DFT results

am-InGaZnO$_{4}$, O atom (bonded to 1 In and 3 Zn; 3.88 Å from the defect) at an O vacancy (charge +2; the missing O was bonded to 1 In, 1 Ga and 1 Zn; nearest metals In at 2.2 Å, Ga at 2.4 Å, Zn at 2.7 Å, Zn at 2.8 Å and In at 3.2 Å) by DFT-r2SCAN (remark: not checked against measurements; a learned potential made the glass; without the cell's charged background, about 0.2 eV higher per unit of positive charge; with the core hole its sign may differ) => initial-state contribution to the O 1s binding energy shift from the average over O atoms in the defect-free film 0.54 eV, initial-state chemical shift of the O 1s XPS binding energy from the same atom's defect-free value 0.33 eV